DFT results

formula; symmetry; method; result
M-YTaO4; C2/c; r2SCAN; "depth of the self-trapped electron's level 1.62 eV; electron self-trapping energy 0.63 eV"
indium vanadate (InVO4); Cmcm, no. 63; r2SCAN; "depth of the self-trapped electron's level 1.41 eV; electron self-trapping energy 0.50 eV; depth of the level of an electron self-trapped on V 1.41 eV"
BaBiO(BO3); Pnma; r2SCAN; "depth of the self-trapped electron's level 2.64 eV; electron self-trapping energy 0.90 eV"
Bi3SbO7; P-1, no. 2; r2SCAN; "depth of the self-trapped electron's level 1.20 eV; electron self-trapping energy 0.17 eV; depth of the level of an electron self-trapped on Bi 0.00 eV"
hafnon (hafnium silicate); -; r2SCAN; "depth of the self-trapped electron's level 1.33 eV; electron self-trapping energy 0.55 eV; self-trapping energy of an electron on a metal or metalloid 0.55 eV"
CaZrV2O8; I-4m2, no. 119; r2SCAN; "depth of the self-trapped electron's level 0.95 eV; electron self-trapping energy 0.11 eV"
tetragonal zinc orthotitanate; -; r2SCAN+rVV10; "depth of the self-trapped electron's level 1.05 eV; electron self-trapping energy 0.31 eV; depth of the level of an electron self-trapped on Ti 1.05 eV"
Cu4Mo5O17; P-1, no. 2; r2SCAN; "depth of the self-trapped electron's level 0.53 eV; electron self-trapping energy 0.14 eV"
columbite-type magnesium niobate; -; r2SCAN; "depth of the self-trapped electron's level 1.59 eV; electron self-trapping energy 0.66 eV; depth of the level of an electron self-trapped on Nb 1.59 eV"
Y3O4Br; Cmcm, no. 63; r2SCAN; "depth of the self-trapped electron's level 1.09 eV; electron self-trapping energy 0.15 eV; depth of the level of an electron self-trapped on Y 1.09 eV"
alpha-tellurium dioxide; -; r2SCAN; "depth of the self-trapped electron's level 2.58 eV; electron self-trapping energy 0.48 eV; depth of the level of an electron self-trapped on Te 2.58 eV"
Rb2Ti2O5; C2/m; r2SCAN; "depth of the self-trapped electron's level 1.25 eV; electron self-trapping energy 0.45 eV; depth of the level of an electron self-trapped on Ti 1.25 eV"
Pb2WO5; C2/m, no. 12; r2SCAN; "depth of the self-trapped electron's level 1.89 eV; electron self-trapping energy 0.47 eV; self-trapping energy of an electron on a metal or metalloid 0.47 eV"
mercury(I) perrhenate (HgReO4); P2_1/c, no. 14; r2SCAN+rVV10; "depth of the self-trapped electron's level 1.04 eV; electron self-trapping energy 0.30 eV; depth of the level of an electron self-trapped on Re 1.04 eV"
Li2CaTiO4; I-42m; r2SCAN; "depth of the self-trapped electron's level 2.12 eV; electron self-trapping energy 0.96 eV; self-trapping energy of an electron on a metal or metalloid 0.96 eV"
calcium magnesium tungstate (Ca2MgWO6); P2_1/c, no. 14; r2SCAN; "depth of the self-trapped electron's level 1.49 eV; electron self-trapping energy 0.53 eV; self-trapping energy of an electron on a metal or metalloid 0.53 eV"
Sc3GaO6; R-3, no. 148; r2SCAN; "depth of the self-trapped electron's level 0.78 eV; electron self-trapping energy 0.24 eV"
YBiO3; R3c, no. 161; r2SCAN; "depth of the self-trapped electron's level 2.72 eV; electron self-trapping energy 0.79 eV; self-trapping energy of an electron on a metal or metalloid 0.79 eV"
Na3LiWO5; P-1, no. 2; r2SCAN; "depth of the self-trapped electron's level 1.83 eV; electron self-trapping energy 0.74 eV"
dolomite-type CaSn(BO3)2; -; r2SCAN; "depth of the self-trapped electron's level 2.44 eV; electron self-trapping energy 0.70 eV; depth of the level of an electron self-trapped on Sn 2.44 eV"
Zr3SnO8; P-43m, no. 215; r2SCAN; "depth of the self-trapped electron's level 1.26 eV; electron self-trapping energy 0.48 eV; self-trapping energy of an electron on a metal or metalloid 0.48 eV"
CuNbO3; C2/m; r2SCAN; "depth of the self-trapped electron's level 0.53 eV; electron self-trapping energy 0.23 eV; depth of the level of an electron self-trapped on Cu 0.00 eV"
TiGeO4; Cmmm; r2SCAN; "depth of the self-trapped electron's level 0.61 eV; electron self-trapping energy 0.02 eV; depth of the level of an electron self-trapped on Ti 0.61 eV"
magnesium hafnate (MgHfO3); R3c, no. 161; r2SCAN; "depth of the self-trapped electron's level 1.34 eV; electron self-trapping energy 0.48 eV; self-trapping energy of an electron on a metal or metalloid 0.48 eV"
MgTeO4; P2/c, no. 13; r2SCAN; "depth of the self-trapped electron's level 1.45 eV; electron self-trapping energy 0.05 eV; depth of the level of an electron self-trapped on Te 1.45 eV"
double perovskite Ba2MgUO6; -; r2SCAN; "depth of the self-trapped electron's level 1.58 eV; electron self-trapping energy 0.80 eV"
Ca5Ta4O15; P-3c1, no. 165; r2SCAN; "depth of the self-trapped electron's level 1.33 eV; electron self-trapping energy 0.47 eV; self-trapping energy of an electron on a metal or metalloid 0.47 eV"
BaW2O6; C2/m, no. 12; r2SCAN; "depth of the self-trapped electron's level 1.04 eV; electron self-trapping energy 0.44 eV; self-trapping energy of an electron on a metal or metalloid 0.44 eV"
zircon scandium vanadate; -; r2SCAN; "depth of the self-trapped electron's level 1.03 eV; electron self-trapping energy 0.17 eV"
Ba3MgNb2O9; P-3m1; r2SCAN; "depth of the self-trapped electron's level 0.97 eV; electron self-trapping energy 0.15 eV"
ScTa(PO4)2(SO4); Cc; r2SCAN; "depth of the self-trapped electron's level 2.04 eV; electron self-trapping energy 0.95 eV"
K2ZrO3; Pnma; r2SCAN; "depth of the self-trapped electron's level 1.01 eV; electron self-trapping energy 0.02 eV; self-trapping energy of an electron on a metal or metalloid 0.02 eV"